Computed values

compound & space group & case & theory & formation energy from the elements [eV per atom] \\
\hline
Ta2W3Os4 intermetallic & Cmcm & non-spin-polarized & r2SCAN meta-GGA & 0.03 \\
Tl5InS3 (thallium indium sulfide) & P3 & - & r2SCAN+rVV10 & -0.41 \\
Na3Sc2(BO3)3 & R-3c & - & r2SCAN meta-GGA & -2.85 \\
Pr6Fe13Ge (praseodymium iron germanide) & I4/mcm & - & r2SCAN meta-GGA & -0.08 \\
Ruddlesden-Popper Sr2ZrO4 & I4/mmm & - & r2SCAN meta-GGA & -3.38 \\
Sc2PdTe (scandium palladium telluride) & Fm-3m & - & DFT (PBE) & -0.69 \\
NiFe2F6 (nickel iron fluoride) & C2/m & - & r2SCAN+U & -2.40 \\
AuSiP & R3m & - & DFT (PBE) & -0.22 \\
CaHfS3 (calcium hafnium sulfide) & Pnma & - & r2SCAN+D3 & -2.08 \\
Be6Nb2VN9 (beryllium niobium vanadium nitride) & Cm & - & r2SCAN meta-GGA & -1.08 \\
Cu3Au2O6 (copper gold oxide) & C2 & - & r2SCAN meta-GGA & -0.45 \\
cubic SrNbO3 & - & - & r2SCAN meta-GGA & -3.09 \\